First-principles data

Task: estimate the vdW-DF2 result for acetone adsorbed on W(110), with half a layer of O in threefold hollows (2×1) (coverage 0.88 × 10¹⁴ cm⁻², molecular state).
Answer: minimum O-W distance between adsorbate O and surface W 2.28 Å